DFT results

formula; space group; case; theory; calculated minimum vertical gap between the valence and conduction bands [eV]; measured
defect chalcopyrite HgGa₂Se₄; -; -; r2SCANh; 1.94; smallest direct gap = 1.95 eV (thiogallate, 300 K, optical)
Pb₄(BO₃)₂(SO₄); P2₁/c; -; PBE+D3; 3.14; band gap = 4.03 eV (monoclinic)
Sr₂Si₅N₈; Pmn2₁; on the r2SCAN structure; LC-ωPBE; 9.76; optical gap = 4.4 eV (approximate, reflection spectrum)
KSb; P2₁/c; on the r2SCAN+rVV10 structure; HSE06; 1.25; band gap = 0.9 eV
RbClO3; R3m; -; rVV10; 4.87; -
FeTe₂O₅Br; P2₁/c; -; B3LYP; 2.88; -
CsYTe3O8; R-3; on the r2SCAN structure; DD-r2SCANH with spin-orbit coupling; 5.72; -
LiCu₃TiS₄; P4̄3m; on the r2SCAN structure; DD-RSH-CAM with spin-orbit coupling; 3.74; -